DFT results

A surface Hf atom (bonded to 5 O, and to F of the adsorbate; 0.9 Å below the adsorbate-free surface's top heavy atom) beside intact adsorbed NF3 on bare, unpassivated (001) surface of the monoclinic polymorph of HfO$_{2}$ (coverage = 0.95/nm2) was studied in r²SCAN on r²SCAN+rVV10 geometries (remark: the surface is metastable, as it has a lower form; at best metastable, as a reacted form is lower), where its ground-state Bader charge of Hf equals 2.60 e and its Hf Bader charge (core-hole state, incl. hole charge) equals 2.74 e.